DFT results

1. BaScAlB₂O₇ [#146]: MACE-MPA-0 (machine-learned potential) E_f -3.06 eV atom⁻¹
2. SiGe5C6 [P31m]: PBEsol E_f 0.43 eV atom⁻¹
3. ordered Mo₀.₅W₀.₅Si₂ [#65]: PBEsol E_f -0.52 eV atom⁻¹
4. Zr2Ti2C3N [R3m]: PBEsol E_f -1.15 eV atom⁻¹
5. HfZrCN [R3m]: RPBE (remark: doubtful: it includes the strain energy of another functional's geometry) E_f -1.32 eV atom⁻¹
6. GeSiN2O [Cm]: LDA (remark: doubtful: it includes the strain energy of another functional's geometry) E_f -1.41 eV atom⁻¹
7. Ba₃Sr₂Ta₂Nb₂O₁₅ [#156]: PBE (remark: doubtful: it includes the strain energy of another functional's geometry) E_f -2.92 eV atom⁻¹
8. ThSc₃As₄ [#221]: r²SCAN E_f -1.54 eV atom⁻¹